Computed values

Q: What does r2SCAN meta-GGA give for cubic TiMnPtGa (F-43m, #216)?
A: The shortest Mn–Ga bond length is 2.67 Å, the shortest Ti–Mn bond length is 2.67 Å and the shortest Ti–Pt bond length is 2.67 Å.

Q: What does r2SCAN meta-GGA give for orthorhombic CaAu4Zn (Cmcm, #63)?
A: The shortest Au–Zn bond length is 2.54 Å, the shortest Au–Au bond length is 2.79 Å and the shortest Ca–Au bond length is 3.01 Å.

Task: estimate the r2SCAN meta-GGA result for tetragonal Ti4VFe3 (P4/mmm, #123).
Answer: shortest Ti–Fe bond length 2.56 Å and shortest Ti–V bond length 2.70 Å

Q: What does r2SCAN meta-GGA give for triclinic Ag5Br2F5 (P-1, #2)?
A: The shortest Ag–F bond length is 2.15 Å and the shortest Ag–Br bond length is 2.57 Å.

Q: What does r2SCAN meta-GGA give for tetragonal Sc5Cu4Al (P4/mmm, #123)?
A: The shortest Sc–Cu bond length is 2.78 Å and the shortest Sc–Al bond length is 2.94 Å.

Q: What does r2SCAN meta-GGA give for tetragonal SrNi2P4 (I4/mmm, #139)?
A: The shortest Ni–P bond length is 2.19 Å and the shortest Sr–P bond length is 3.16 Å.

Task: estimate the r2SCAN+rVV10 result for C16H15N5O (P-1).
Answer: shortest C–H bond length 1.08 Å, shortest C–O bond length 1.22 Å, shortest N–N bond length 1.29 Å and shortest C–N bond length 1.36 Å

Task: estimate the r2SCAN+rVV10 result for Ba6Rh2IBr3 (C2/m).
Answer: shortest Ba–Rh bond length 2.69 Å, shortest Ba–Br bond length 3.31 Å and shortest Ba–I bond length 3.47 Å